First-principles data

With PBEsol, we obtain for arsenic at the tin position in Chevrel-phase Mo<sub>6</sub>SnSe<sub>8</sub> (substitution level 1/4) an electronic density of states near the Fermi level (within about 0.4 eV) of 0.475 states/eV per atom.
With OFR2, we obtain for carbon at the nitrogen position in tetragonal La<sub>2</sub>NiN<sub>2</sub> (space group #139) (substitution level 1/10) (remark: doubtful: the average over energy may be far from the value at the Fermi level itself, and can even change the other way) an electronic density of states near the Fermi level (within about 0.4 eV) of 0.500 states/eV per atom.